DFT results

1. clean cobalt (0001) versus OH-terminated amorphous SiO2 (4.1 OH/nm²), initial uptake of trimethylaluminium with no inhibitor, gas-phase precursor at a pressure of 10 Pa: transition-state theory on r2SCAN+rVV10 (no better than guessing on published processes) (remark: this method missed its lab check on sticking probabilities; first steps on ideal surfaces, not a film's selectivity; one patch of a glass that a learned potential made; the slab has a lower form; this approach missed its lab check on selectivity; uptake on Co(0001) may be too high) log10 of the relative uptake rate on Co(0001) versus SiO2 at 150 °C 0.0, log10 of the relative uptake rate on Co(0001) versus SiO2 at 250 °C -0.1